Computed values

Er-Pd-In compound ErPdIn in #189, (303̄2) surface; r²SCAN; electron work function: 3.76 eV
CuNbO₃ (copper niobium oxide) in #12, gap: HSE06, wavelength: 589, thickness: 500; r2SCAN with independent particles and HSE06's gap; difference in optical absorption threshold between polarizations: 0.04 eV; optical absorption coefficient α at 589 nm: 0.00 per μm; maximum theoretical power conversion efficiency (PCE) of a solar absorber layer 500 nm thick: 11.8 %; high-frequency dielectric constant ε∞ in the independent-particle approximation: 5.12
FePO4·H2O in C2/c; r2SCAN+U; mass density: 3.19 g/cm3; decomposition energy (negative if stable): -6 meV per atom
Ho-In compound HoIn₃ in #221; r²SCAN; r2SCAN resistivity of a square wire of width 8 nm at room temperature, including any spin-orbit correction: 28.1 μΩ-cm; r2SCAN Drude scattering time τ of electrons at room temperature, including any SOC correction: 8.8 fs; Ziman resistivity ρe-ph at T = 77 K: 2.63 μΩ-cm; unscreened plasma frequency (r2SCAN, spin-orbit corrected where applicable): 6.60 eV; temperature coefficient of the phonon-limited resistivity at room temperature (r2SCAN, with any spin-orbit correction): 0.344 % per K; resistivity along the most resistive direction divided by that along the least resistive (r²SCAN, any spin-orbit correction included): 1.00
CdGaAsS in R3m; r²SCAN; mass density: 5.02 g/cm3; decomposition energy (negative if stable): 12 meV per atom; atomisation energy per atom: 3.04 eV/atom
La₃Au₃Sb₄ (lanthanum gold antimonide) in #220; strained cells' levels (r2SCAN, without spin-orbit coupling); electron deformation potential: 1.2 eV
LaMoO₃ (lanthanum molybdenum oxide) in #62, temperature: 300; Boltzmann equation in the hybrid HSE06; mode-averaged relative phonon linewidth ⟨Γ/ω⟩ (HSE06 + BTE, 300 K): 2.34 %; wave-like tunneling fraction of κL at room temperature from the Boltzmann transport equation with HSE06: 7.25 %
Sc3CoC4 in Immm; r²SCAN; root-mean-square band velocity at EF: 2.87 10⁵ m/s; plasma energy along the a direction: 2.62 eV; plasma energy along the b direction: 2.64 eV; plasma energy along the c direction: 1.29 eV
AuSeO₃ in #2; Boltzmann equation in r2SCAN+rVV10; relative coherence contribution to the lattice thermal conductivity at room temperature (BTE, r2SCAN): 4.99 %; ratio of the largest to the smallest principal lattice thermal conductivity at room temperature in r2SCAN with van der Waals interactions: 3.36; minimum principal component of κph(300 K) from the BTE at the r²SCAN level: 1.57 W/mK; mean relative phonon linewidth at room temperature (dispersion-corrected r2SCAN): 2.1 %; lattice thermal conductivity (κxx + κyy + κzz)/3 at room temperature (r2SCAN, BTE): 3.40 W/mK
ordered Cd₀.₈Zn₀.₂S in #36; r²SCAN; hydrostatic charge constant (dh): 0.1 pC/N; minimum principal converse piezoelectric coefficient d with the field along the polar axis: -4.32 pC/N; largest shear piezoelectric strain constant: 12.0 pC/N; maximum thickness-shear electromechanical coupling coefficient k²: 4.2 %
elpasolite Cs₂NaSbCl₆; HSE; calculated band gap: 3.88 eV
CsCu₃S₃ (cesium copper sulfide) in #223; Boltzmann equation in r2SCAN; relative coherence contribution to the lattice thermal conductivity at room temperature (BTE, r2SCAN): 4.70 %; average phonon broadening relative to mode frequency at room temperature from the BTE with the r2SCAN functional: 3.51 %
CaMg₂Sb₂ (calcium magnesium antimonide) in #164; r²SCAN; net magnetic moment μ: 0.00 Bohr magnetons per atom
Ti-Nb compound Ti₈Nb in #191; r2SCAN+rVV10; formation enthalpy: 0.03 eV/atom
NaC₁₀NF₁₄ in #2, (0 1 0) surface; r²SCAN; surface energy σ: 0.02 J/m²
InAl₂P₃ (indium aluminum phosphide) in #9; r2SCAN+rVV10; formation enthalpy: -0.60 eV/atom
neltnerite (CaMn₆SiO₁₂), temperature: 300; Boltzmann equation in r2SCAN+U (remark: without scattering by spins); directionally averaged κL at room temperature (BTE, r2SCAN+U): 3.20 W/mK; r2SCAN+U phonon thermal conductivity at room temperature in the direction of poorest heat conduction: 3.11 W/mK; lattice thermal conductivity anisotropy κ_max/κ_min at room temperature (r2SCAN+U, BTE): 1.09
Rb₂Zn₃SiAs₄ in #21; r2SCAN+rVV10; r2SCAN phonon thermal conductivity in the a direction at room temperature from Boltzmann transport theory: 2.08 W/mK; component of the lattice thermal conductivity tensor along b at room temperature (DFT-r2SCAN, BTE): 0.88 W/mK; κL along c at room temperature (r2SCAN-BTE): 2.06 W/mK; phonon MFP at 50% of cumulative κL at room temperature from the Boltzmann transport equation with r2SCAN: 15.7 nm; κL (avg., isotopically pure, 300 K, r2SCAN-BTE): 1.69 W/mK; τ_4ph⁻¹/τ_tot⁻¹ for heat-carrying modes (r2SCAN-BTE, T = 300 K): 12.0 %
π-gadolinium borate in #15; HSE06, on the structure from r2SCAN, of the electrons alone, at long wavelengths; optical birefringence from the HSE06 hybrid functional: 0.015; refractive index from the HSE06 hybrid functional: 1.822 [measured: GdBO3 (phase not stated): refractive index 1.822 (at 589 nm, middle principal value)]
K₂NiP₂ (potassium nickel phosphide) in #63; HSE; lattice thermal conductivity along the most conductive direction at room temperature from the Boltzmann transport equation with HSE06: 1.88 W/mK
SrRh₃As₂ (strontium rhodium arsenide) in #12; G₀W₀@r2SCAN; hot-electron lifetime at 2 eV (G0W0): 6.2 fs; hot-electron inelastic mean free path at 2 eV calculated with G0W0: 2.28 nm; hot-electron inelastic mean free path at 5 eV calculated with G0W0: 0.9 nm; G0W0 hole lifetime at 2 eV: 3.9 fs; hole IMFP at 2 eV (G0W0): 0.5 nm
Rb2BaO2 in Pbcn; PBE0; formation enthalpy: -1.55 eV/atom
GdCo3Si2 in Imma; r2SCAN+DMFT at 600 K with a fixed double counting (remark: with mostly assumed scattering); paramagnetic-state power factor at 600 K from dynamical mean-field theory: 0.0 μW/(cm K²); electronic contribution to the thermal conductivity of the paramagnetic phase at 600 K (DMFT): 14.4 W/mK
SrZn₂O₃ (strontium zinc oxide) in #36; r2SCANh; calculated band gap: 3.00 eV
Cu₂GaAlSe₄ (copper gallium aluminum selenide) in #82; r²SCAN; largest eigenvalue of κ_lat (r2SCAN, phonon BTE, T = 300 K): 6.85 W/mK
CuVF6 in P-1; r²SCAN; cell volume per atom: 12.1 Å³ per atom
Y9Al5S21 in R3; r²SCAN; calculated band gap: 2.84 eV
Ni₄Ta₂O₉ (nickel tantalum oxide) in #165; Boltzmann equation in r2SCAN+U; relative contribution of phonon coherences to the lattice thermal conductivity at 600 K (BTE, r2SCAN+U): 15.78 %; average frequency-normalised phonon broadening at 600 K from r2SCAN+U Boltzmann transport calculations: 4.87 %
CaAg3Ga2 in Cmmm, (100) surface; r²SCAN; surface energy σ: 0.89 J/m²
In₂Ga₃As₃S₃ in #25; r²SCAN; cell volume per atom: 24.9 Å³ per atom
Mg₂ZnAs₂ (magnesium zinc arsenide) in #156; r2SCAN, of the electrons alone, at long wavelengths; birefringence Δn: 0.072; refractive index: 3.291
1T-TiSe2 in P-3m1; GGA-PBEsol; B0: 36 GPa